OH-terminated amorphous SiO₂ (4.1 OH nm⁻²), reaction OH* + PhCOOH → C7H5O2* + H2O (PhCOOH = benzoic acid), 1.45 nm² supercell
functional: HSE06-D3(BJ)//r²SCAN+rVV10
remark: r2SCAN+rVV10 missed its lab check on barriers; an unconfirmed saddle; one patch of a glass that a learned potential made; the slab has a lower form
activation barrier from the adsorbed state: 1.20 eV
E_TS relative to the separated reactants: -0.33 eV

Si(110) surface covered with adsorbed chlorine, reaction H(g) + Cl* → HCl(g) (abstraction by a radical) at a surface Si atom, 1.25 nm² surface cell
functional: HSE06-D3(BJ)//r²SCAN+rVV10
remark: r2SCAN+rVV10 missed its lab check on barriers; includes the strain of a crowded layer
activation energy from the adsorbed state: 0.31 eV
E_TS relative to separated reactants: 0.30 eV
E_b,rev referenced to the adsorbed products: 1.40 eV
overall reaction barrier, maximum energy rise from any state to a subsequent state, including product desorption: 0.31 eV